r2SCAN+rVV10 gives a single Au adatom on graphene under 3% of biaxial tension a d(ad–C), shortest, most stable site of 2.29 Å, a Δz from the clean surface's topmost atom, at the most stable binding site of 2.40 Å, a Bader charge at the preferred adsorption site of -0.06 e and an unsigned Hirshfeld spin moment of the adatom in its ground-state adsorption site of 0.76 μB.